rhombohedral intermetallic CoNi<sub>2</sub>Mn (R-3m, #166)
functional: r2SCAN+rVV10
density of states within about 0.2 eV of the Fermi level: 0.941 states/eV per atom
mean Fermi velocity: 3.128 10⁵ m/s
spin polarisation near the Fermi level: -68.22 %
largest spin moment on one atom: 3.542 μB

monoclinic CdZn<sub>3</sub>Se<sub>2</sub>STe (Cm, #8)
functional: PBEsol
remark: doubtful: the gap is so narrow that the bands may be inverted
electron effective mass: 0.08 m_e

CdMg2O3 (P-3m1)
functional: SevenNet-l3i5 (machine-learned potential)
volume: 10.9 Å³/atom

trigonal V<sub>3</sub>CrSe<sub>8</sub> (vanadium chromium selenide) (P-3m1, #164)
functional: r2SCAN+rVV10
density: 5.654 g/cm³
mean distance to the nearest neighbour: 2.491 Å
lattice constant a: 6.900 Å
lattice constant c: 5.958 Å
mean distance from V to its 6 nearest neighbours: 2.494 Å
mean distance from Cr to its 6 nearest neighbours: 2.488 Å

tetragonal intermetallic Ca<sub>3</sub>AgGa<sub>2</sub> (P4/mmm, #123)
functional: LAK
density of states within about 0.2 eV of the Fermi level: 0.466 states/eV per atom

rhombohedral LiInO<sub>2</sub> (lithium indium oxide) (R-3m, #166)
functional: PBEsol
formation energy: -1.80 eV/atom

ThSF2 (Pmmn)
functional: revM06
computed band gap: 5.88 eV

orthorhombic intermetallic CaRuZn (Imma, #74)
functional: HSE06
formation energy: -0.15 eV/atom